Formula & Space group & Theory & Magnetic ions' share of the states at the poorer edge of that gap [%] \\
\hline
Zn$_4$CoO$_5$ & #156 & PBEsol+DMFT at 600 K & 0.00 \\
Mn7F16 & R-3 & PBEsol+DMFT at 600 K & 86 \\
Fe$_2$O$_2$(TeO$_3$) & #14 & PBEsol+DMFT at 600 K & 42 \\
Tl$_2$Fe(SO$_4$)$_2$·6H$_2$O Tutton salt & - & PBEsol+DMFT at 600 K & 0.00 \\
Ba$_2$Ru$_2$O$_7$ & #46 & PBEsol+DMFT at 600 K & 0.00 \\
Mg2Ru2O7 & I4122 & PBEsol+DMFT at 600 K & 0.00 \\
GdNi$_7$O$_{12}$ & #204 & r2SCAN+DMFT at 600 K & 0.00 \\
Mn$_3$(PO$_4$)$_2$ & #14 & PBEsol+DMFT at 600 K & 0.00 \\
TlFeO3 & Pnma & PBEsol+DMFT at 600 K & 0.00 \\
Sr$_3$Ni$_2$O$_6$ & #139 & PBEsol+DMFT at 600 K & 0.00 \\
BaPbMnS4 & Fdd2 & PBEsol+DMFT at 600 K & 3 \\